Simulation summary

1. Ge, nitrogen–gallium complex (N$_\text{Ge}$–Ga$_\text{Ge}$), at the measured lattice, charge -1, spin 1/2, about C3v symmetry, nucleus: Ge with 4 Ge at 2.44 to 2.50 Å, 2.5 Å from the atom with the most spin, mean of 6 alike: PBEsol on HSE06 geometries (remark: the cell is far too small for this state; sensitive to the k-mesh; rough, as it's sensitive to the k-mesh; the isotropic part lacks core polarization) isotropic ⁷³Ge hyperfine coupling a -11.7 MHz, axial ⁷³Ge hyperfine coupling b (A∥ = a + 2b) -0.47 MHz
2. zinc-blende Si$_{0.5}$Ge$_{0.5}$, zinc interstitial defect, an ordered alloy, charge +1, spin 1/2, about Td symmetry, nucleus: Ge with 4 Si at 2.40 to 2.41 Å, 4.9 Å from the atom with the most spin, mean of 4 alike: DFT-HSE06 (remark: the isotropic part lacks core polarization) isotropic ⁷³Ge hyperfine coupling a -29.3 MHz, axial ⁷³Ge hyperfine coupling b (A∥ = a + 2b) -2.03 MHz